First-principles data

ZrCu2GeS4 [#10] / r²SCAN / density: 4.56 g/cm³
Ga5CoSc [#123] / r²SCAN / formation energy: -0.44 eV per atom
Pd4Eu2As3 [#119] / r²SCAN / calculated band gap: 0.00 eV
HfMg3B4 [#187] / a learned potential, on slabs that it relaxed and DFT didn't / mean surface energy of the equilibrium shape, from slabs that a learned potential relaxed and DFT didn't: 1.37 J/m² / share of the equilibrium shape on its main form of face, from slabs that a learned potential relaxed and DFT didn't: 45 % / flatness of the equilibrium shape, from slabs that a learned potential relaxed and DFT didn't: 2.32 / elongation of the equilibrium shape, from slabs that a learned potential relaxed and DFT didn't: 1 / sphericity of the equilibrium shape, from slabs that a learned potential relaxed and DFT didn't: 0.84
PbPa3B [#221] / r²SCAN+rVV10 / calculated band gap: 0.00 eV
Ti10ScAs12 [#160] / r²SCAN / magnetic moment: 0.00 μB per atom
O on a 3-fold site next to Sn and La in polar HfO2 at a relative chemical potential Δμ(O) of −2 eV / HSE06 / depth of the first electron: 0.963 eV / optical depth of the first electron: 2.25 eV / correlation energy U: -0.509 eV / binding energy: 0.000934 eV
Cu2ThLiP2 [#164], (0001) surface plane / r²SCAN / surface energy: 0.53 J/m²